With r²SCAN with a full core hole, we obtain for an O atom (neighbours Ga at 1.84 Å (which has 4 O), Zn at 1.89 Å (4 O), Ga at 1.90 Å (4 O); 2.04 Å from the defect) at an O vacancy (charge +2; the missing O was bonded to 1 Ga and 2 Zn; nearest metals Zn at 1.9 Å, Ga at 2.2 Å, Zn at 2.6 Å, Ga at 3.2 Å and Ga at 3.9 Å) in amorphous Ga-Zn oxide (Ga:Zn = 1:2) (1 eV broadening, energy scale calibrated to ZnO's measured peak) (remark: such values missed their lab check; a learned potential made the glass; includes a lasting rearrangement of the glass) an onset of the O K-edge absorption (where the cross-section reaches 0.25 Mb) of 532.57 eV, a centroid of the O K-edge absorption (over 528 to 548 eV) of 538.63 eV and a peak energy of the O K-edge absorption (the only peak) of 535.1 eV.
Calculations on a Zn atom (bonded to 3 O; 3.83 Å from the defect) at an O vacancy (charge +2; the missing O was bonded to 1 In and 2 Zn; nearest metals Zn at 2.0 Å, Zn at 2.1 Å, In at 2.2 Å, Zn at 3.4 Å and Zn at 3.6 Å) in a-In-Zn-O (cation ratio In:Zn = 1:1) with r2SCAN meta-GGA (remark: not checked against measurements; a learned potential made the glass; without the cell's charged background, about 0.2 eV higher per unit of positive charge; with the core hole its sign may differ) yield an initial-state Zn 1s binding-energy shift (relative to its element's mean in the defect-free film) of 0.78 eV and an initial-state Zn 1s binding-energy shift (relative to the same atom without the defect) of 0.18 eV.
Calculations on an O atom (bonded to 2 In and 1 Ga; 3.75 Å from the defect) at interstitial H (charge -1; as a hydroxyl; nearest metals In at 2.4 Å, Ga at 2.6 Å, In at 2.6 Å, In at 2.7 Å and In at 2.8 Å) in a-In-Ga-O (cation ratio In:Ga = 3:1) with r2SCAN meta-GGA (remark: not checked against measurements; a learned potential made the glass; it may ionize in a larger cell; metals trap two of the electrons, and in HSE06 such forms are almost never as stable as charge +1; without the cell's charged background, about 0.2 eV higher per unit of positive charge; with the core hole its sign may differ) yield an initial-state O 1s binding-energy shift (relative to its element's mean in the defect-free film) of 0.19 eV and an initial-state O 1s binding-energy shift (relative to the same atom without the defect) of 0.07 eV.
Calculations on a Ga atom (bonded to 4 O; 2.41 Å from the defect) at an O vacancy with one H 3.0 Å away (charge -1; as H on metal; the missing O was bonded to 2 Ga and 1 Zn; the metals nearest to the vacant site are Zn at 1.8 Å, In at 2.0 Å, In at 2.5 Å, Ga at 3.3 Å and Ga at 3.5 Å) in amorphous In-Ga-Zn oxide (In:Ga:Zn = 2:3:1) with r2SCAN meta-GGA (remark: such values missed their lab check; a learned potential made the glass; metals trap two of the electrons, and in HSE06 such forms are almost never as stable as charge +1; includes a lasting rearrangement of the glass) yield a quadrupole coupling C_Q of ⁷¹Ga of -14.5 MHz and a field-gradient asymmetry η of 0.25.
With ωB97M-V/C-PCM//B3LYP-D4, we obtain for the aqueous reaction in which the ClO⁻ anion oxidizes the silicon–germanium bond of the SiGe model cluster SiH(OH)2-GeH3 (stepwise oxidative pathway, 1 M etchant, 3 added explicit waters) (remark: this method missed its lab check) a Gibbs energy of the reactant complex relative to the separated reactants (25 °C) of 8.7 kJ/mol, a Gibbs energy of the first transition state relative to the separated reactants (Si-O forms, 25 °C) of 28.5 kJ/mol, a Gibbs energy of the intermediate relative to the separated reactants (adduct, 25 °C) of 22.8 kJ/mol, a Gibbs energy of the second transition state relative to the separated reactants (Ge-O forms, Si-Ge breaks and O-Cl breaks, 25 °C) of 34.1 kJ/mol and a Gibbs energy of the product complex relative to the separated reactants (25 °C) of -452.5 kJ/mol.
With r2SCAN meta-GGA, we obtain for Ga on Si's site next to interstitial H in 4H-SiC in P63mc (in its lowest form at each charge) (remark: not checked against measurements) a lowest principal value of the elastic dipole (positive if it expands the crystal) (charge 0) of 6.8 eV, a middle principal value of the elastic dipole (positive if it expands the crystal) (charge 0) of 11.2 eV and a highest principal value of the elastic dipole (positive if it expands the crystal) (charge 0) of 14.5 eV.
With HSE06 ΔSCF, we obtain for an O atom (bonded to 2 Si at 1.70 to 1.73 Å and 1 Zr at 2.31 Å; 3.8 Å from the defect's centre; 0.2 Å into the amorphous ZrO2 from the interface) at an O vacancy (charge +2; 3.1 Å into the amorphous SiO2 from the interface) in a stack of amorphous SiO2 with an amorphous ZrO2 overlayer (remark: atoms' shifts narrowly missed their lab check; one small model of the interface) a core-level O 1s binding-energy shift (relative to the mean line inside the amorphous ZrO2 without the defect) of 2.68 eV.
With binary-encounter-Bethe (BEB) theory on Hartree-Fock orbitals with an ωB97M-V threshold, we obtain for gaseous Sn(acac)2 (name: bis(acetylacetonato)tin) (remark: not checked against measurements) an electron-impact ionization rate coefficient (Maxwellian electrons, kT = 2 eV) of 1e-15 m³/s.
With r2SCAN meta-GGA, we obtain for an In atom (neighbours O at 2.10, 2.14, 2.32, 2.33 and 2.44 Å; H at 1.85 Å; nearest metal In at 3.15 Å; 1.85 Å from the defect) at an O vacancy holding one H (charge +1; as H on metal; the missing O was bonded to 3 In; nearest metals In at 2.1 Å, In at 2.3 Å, In at 2.5 Å, In at 3.1 Å and In at 3.2 Å) in amorphous oxide with a metal composition of In:Ga:Zn = 4:1:1 (remark: not checked against measurements; a learned potential made the glass; without the cell's charged background, about 0.2 eV higher per unit of positive charge; with the core hole its sign may differ) an initial-state In 1s binding-energy shift (relative to its element's mean in the defect-free film) of 0.49 eV and an initial-state In 1s binding-energy shift (relative to the same atom without the defect) of 0.44 eV.
Calculations on the second transition state in the aqueous cleavage of the Ti-N bond of TiF3-NH2 (a cluster model of the oxidised surface of a nitride of Ti) by HF (3 further explicit waters, etchant at 1 mol/L, a path on which the metal first binds the new group; at this point: Ti-N breaks) with B3LYP-D4/C-PCM yield a Ti-N distance (bond to the leaving group) of 3.037 Å and a magnitude of the imaginary frequency of 126 cm-1.
With r2SCAN meta-GGA, we obtain for an O atom (bonded to 3 Ga; 2.85 Å from the defect) at interstitial H (charge +1; as a hydroxyl; nearest metals Zn at 2.3 Å, Ga at 2.4 Å, Zn at 2.5 Å, Ga at 2.7 Å and Ga at 3.2 Å) in a-Ga-Zn-O (cation ratio Ga:Zn = 2:1) (remark: not checked against measurements; a learned potential made the glass; includes a lasting rearrangement of the glass; without the cell's charged background, about 0.2 eV higher per unit of positive charge; with the core hole its sign may differ) an initial-state O 1s binding-energy shift (relative to its element's mean in the defect-free film) of 0.56 eV and an initial-state O 1s binding-energy shift (relative to the same atom without the defect) of -0.01 eV.
With r2SCAN meta-GGA, we obtain for Hf segregant at the Ti-terminated Rh(111)/TiN(111) coincidence interface (area per solute 1.00 nm², supercell with 16:13 surface cells, rotation angle 13.9°, in-plane strains in TiN of -0.4% and -0.4%) (remark: not checked against measurements; an idealized interface, with no sites tried inside the TiN; the conductor would break within itself first) a free-surface segregation energy from a substitutional site in bulk Rh (negative if bound) (solute on the Rh fracture surface) of -0.30 eV.
With HSE06 hybrid DFT, we obtain for Si on Hf's site near the interface of amorphous HfO2 on amorphous InGaZn4O7 (1.0 Å into the amorphous HfO2 from interface 1, at a site bonded to 7 O) (remark: one site in one model; shallow levels aren't counted; includes a wider rearrangement of the stack) a stable charge across the gap of amorphous InGaZn4O7 of 0.00 e.
Calculations on a Zn atom (neighbours O at 1.84, 1.86 and 1.93 Å; nearest metal Zn at 2.73 Å; 2.46 Å from the defect) at an O vacancy (charge +2; the missing O was bonded to 1 In and 3 Zn; nearest metals Zn at 2.0 Å, Zn at 2.2 Å, Zn at 2.5 Å, In at 2.6 Å and In at 3.3 Å) in a-In-Zn-O (cation ratio In:Zn = 1:5) with LAK on r²SCAN geometries (remark: such values missed their lab check; a learned potential made the glass) yield a quadrupole coupling C_Q of ⁶⁷Zn of 56.1 MHz and a field-gradient asymmetry η of 0.45.
With r²SCAN+rVV10, we obtain for polar orthorhombic (Pca21) ZrO2 with La on 6.25% of the cation sites and Cl on 3.12% of the anion sites (stress-free, one Zr30La2O62Cl2 SQS, monodomain, 1 = long axis, 3 = polarization direction with fluorite as the nonpolar reference) (remark: not checked against measurements) an elastic constant C44 of 80 GPa, an elastic constant C55 of 82 GPa and an elastic constant C66 of 108 GPa.
With rev-vdW-DF2//r²SCAN+rVV10, we obtain for the reaction AsH2C(CH3)3(g) → AsHC(CH3)3* + H* (dissociative adsorption; AsHC(CH3)3 goes to the Ga atom and H to the As atom) at two bonded surface atoms (bare Ga and bare As) on clean (110)-oriented GaAs surface (A = 1.35 nm² per surface cell) (remark: r2SCAN+rVV10 missed its lab check on barriers) an activation barrier (from the adsorbed state) of 1.16 eV, a transition-state energy (relative to the separated reactants) of 0.35 eV and a reverse barrier of 1.01 eV.
Calculations on gaseous Pd(NH2)(acac) (name: (acetylacetonato)(amido)palladium) with PBE0-D3(BJ)//ωB97X-D3(BJ) (remark: not checked against measurements) yield a vertical ionization energy of 8.05 eV, an adiabatic ionization energy of 7.32 eV, a vertical electron affinity of 0.90 eV, an adiabatic electron affinity of 1.46 eV and an anion vertical detachment energy of 2.08 eV.
Calculations on an H atom (neighbours Ga at 1.59 Å (which has 3 O); nearest O at 2.50 and 2.60 Å) at an O vacancy with one H 3.5 Å away (charge 0; as H on metal; the missing O was bonded to 1 In, 1 Ga and 2 Zn; the metals nearest to the vacant site are In at 1.7 Å, In at 2.2 Å, In at 2.3 Å, Zn at 2.9 Å and Ga at 3.4 Å) in amorphous oxide with a metal composition of In:Ga:Zn = 4:2:3 with LAK on r²SCAN geometries (remark: a learned potential made the glass; this form is never the stable one in HSE06) yield a net s spin on the atom (in its PAW sphere) of 0.001 electrons.
Calculations on the reaction CH3CH2I* → CH2CH2I* + H* on Ru(0001) precovered with 1.9 (Cp) per nm² (1.59 nm² cell) with harmonic transition-state theory on r²SCAN+rVV10//rev-vdW-DF2 (remark: the same calculation in rev-vdW-DF2 missed its lab check on clean surfaces' barriers; the saddle is mainly another motion than the bond's breaking; may be too fast, as any rise to the separated fragments isn't counted; a reactant or product has no intact minimum; further bonds break past the saddle) yield a log10 of the forward rate constant in s⁻¹ (200 °C) of 12.1, a log10 of the forward rate constant in s⁻¹ (300 °C) of 12.3 and a log10 of the forward rate constant in s⁻¹ (400 °C) of 12.4.
With r2SCAN meta-GGA, we obtain for the complex formed by a Ga-on-Zr substitution and a Sr-on-Zr substitution in m-ZrO2 (charge -3, atom: Sr with 7 O at 2.30 to 2.54 Å, part of the defect) a Bader charge of Sr (ground state) of 1.59 e.
With r²SCAN on r²SCAN+rVV10 geometries, we obtain for the reaction Si-C + H2S → Si-SH + H-C of one molecule with one Si-C bond in amorphous SiOCN (hydrogen content 11 at.%, cell composition Si40O40N18C10H14) (single bond site chosen for a low-lying transition state (Si–C, 2.03 Å), Si attacked with 1 O, 1 N and 2 C bonded, C leaving with 4 Si bonded at 99°, 115° and 116° to the bond) (remark: barely checked against measurements; the glass is a bond-switching model; probably about 0.2 eV too low, to judge by coupled cluster on molecules; the highest of 2 saddles) a transition-state energy (relative to the free gas and the empty glass) of 1.73 eV and an activation barrier (from the molecule's lowest state beside the bond) of 1.98 eV.
With RPBE on rescaled r²SCAN geometries, we obtain for a substrate-free layer, 2.83 nm thick, parallel to the (001) plane of Os2Al3 in #139 (atomic layers: 20, termination: Al on Os (both surfaces), as-cut outer layer spacing: 1.26 Å) (remark: not checked against measurements) an excess energy over the bulk crystal (0 K) of 0.085 eV/atom and an excess energy per nominal surface area (0 K) of 1.37 J/m².
Calculations on a bilayer of WSiGeN4 (N-Si-N-W-N-Ge-N from the bottom) midway between AbBcBbA BcCaCcB and AbBcBbA CaAbAaC stacking (stacking listed bottom to top, anions in uppercase) with HSE06-D3(BJ) on r²SCAN+rVV10 geometries (remark: not checked against measurements) yield an electrostatic potential step (vacuum above minus below) of -1020.8 mV.
Calculations on the complex formed by a Ga-on-Mg substitution and a Sc-on-Mg substitution in MgO (charge +1, spin 1/2, about C2v symmetry, nucleus: Sc with 6 O at 2.09 to 2.12 Å, part of the defect, 3.07 Å from the atom with the most spin) with PBEsol on HSE06 geometries (remark: not checked against measurements; this charge is never the stable one) yield a quadrupole coupling eQVzz/h of ⁴⁵Sc of -7.59 MHz.